Simulation summary

According to r²SCAN, an O vacancy near the Al₂O₃/As-terminated In₀.₅Ga₀.₅As(001) interface (2.8 Å into the amorphous Al2O3 from interface 1, the upper As-terminated (001) face of In0.5Ga0.5As against Al2O3, at a site bonded to 3 Al) (remark: one site in one model; shallow levels aren't counted) has a stable charge across the gap of In0.5Ga0.5As of 0.00 e.